monoclinic Fe₄LuB₃O₁₀ (Cm)
functional: r2SCAN meta-GGA
maximum local spin moment: 3.670 Bohr magnetons

triclinic W₂NbTaS₈ (P1), biaxially strained by -2% in the (100) plane
functional: r2SCAN+D3(BJ)
longest Ta bond length in the first coordination shell: 2.446 Å
strain component in the direction normal to (100): 0.462 %

BiP3Se2Te4 (Imm2)
functional: MACE-MPA-0 (machine-learned potential)
remark: without LO-TO splitting
highest-frequency Γ mode without LO–TO splitting: 220 cm⁻¹

Al4As3Sb (Cm)
functional: SevenNet-0+D3(BJ) (machine-learned potential)
arithmetic mean of the Voigt and Reuss shear moduli: 27.16 GPa
polycrystalline Young's modulus (Hill): 71.83 GPa
Poisson's ratio (Voigt–Reuss–Hill average): 0.323
estimated Vickers hardness (empirical correlation): 4.101 GPa
polycrystalline longitudinal sound velocity: 5.145 km s⁻¹
transverse elastic wave velocity in the polycrystal: 2.634 km s⁻¹

tetragonal Fe₃MoSr₄O₁₂ (P4/mmm)
functional: GGA-PBE
remark: doubtful: it includes the strain energy of another functional's geometry
ΔEf: -2.16 eV atom⁻¹

cubic zinc sulphide, biaxially strained by -1.2% in the (001) plane
functional: GGA-PBE
strain energy per atom: 1.938 meV per atom
half-trace of the in-plane stress tensor (compression negative): -1.107 GPa

CdTe (P63/mmc)
functional: MACE-MPA-0 (machine-learned potential)
arithmetic mean of the Voigt and Reuss shear moduli: 9.17 GPa
polycrystalline Young's modulus (Hill): 25.91 GPa
energy difference ΔE with respect to the wurtzite phase: 205.5 meV per atom
Poisson's ratio (Voigt–Reuss–Hill average): 0.414
polycrystalline longitudinal sound velocity: 3.013 km s⁻¹
transverse elastic wave velocity in the polycrystal: 1.156 km s⁻¹
lab value: CdTe (F-43m): shear modulus = 13.9 GPa (polycrystal), longitudinal speed of sound = 3.08 km/s; CdTe (zincblende, F-43m): Young's modulus = 37 GPa, Poisson's ratio = 0.41, transverse speed of sound = 1.7 km/s (300 K)

rhombohedral ordered InP₀.₂As₀.₈ (R3m)
functional: SevenNet-0+D3(BJ) (machine-learned potential)
remark: without LO-TO splitting
highest-frequency Γ mode without LO–TO splitting: 314 cm⁻¹

Co3Ni (P-6m2)
functional: GGA-PBEsol
cell volume per atom: 10.4 Å³ per atom

monoclinic CrVTi₄C₄ (C2/m), (001) in-plane biaxial strain of -3.6%, no out-of-plane cell relaxation
functional: DFT-LDA
average nearest-neighbor distance ⟨dNN⟩: 2.010 Å
minimum first-shell distance around C: 2.008 Å
longest C bond length in the first coordination shell: 2.025 Å

rhombohedral Ti₂AlCuO₆ (R3)
functional: GGA-PBEsol
remark: doubtful
hole effective mass (harmonic mean over directions): 4.170 m_e

MgCdZn2O4 (Pmm2), -2% biaxial strain in the (100) plane
functional: DFT-LDA
cell volume per atom: 12.1 Å³ per atom

orthorhombic Al₈As₇Bi (Pmm2)
functional: PET-OMat-S (machine-learned potential)
cell volume per atom: 24.6 Å³ per atom

monoclinic ZrHf₃S₆Se₂ (Pm), biaxially strained by +1.5% in the (001) plane
functional: optB86b-vdW
hole effective mass (harmonic mean over directions): 0.601 m_e

trigonal Pb₆C₅Ge (P31m)
functional: MACE-MPA-0 (machine-learned potential)
C44: 29.87 GPa
Poisson's ratio (Voigt–Reuss–Hill average): 0.294
polycrystalline longitudinal sound velocity: 3.517 km s⁻¹
transverse elastic wave velocity in the polycrystal: 1.900 km s⁻¹
Debye temperature from elastic constants: 229.7 K

orthorhombic Ba₂AsTaO₆ (Pmm2)
functional: MACE-MPA-0 (machine-learned potential)
ΔEf: -2.64 eV atom⁻¹